Calculated properties

crystal, space group, system, method, vacuum work function [eV]
AuCu3-type YPt₃, -, (111) facet, DFT-r2SCAN, 4.35
β-Ti₃Au, "Pm3̄n, #223", (321) facet, r²SCAN+rVV10, 3.72
La₃Rh₄P₄, "Immm, #71", (001) facet, DFT-r2SCAN, 2.13
ordered Hf₀.₅Ti₀.₅Ir₃, "P4/mmm, #123", (110) facet, DFT-r2SCAN, 4.50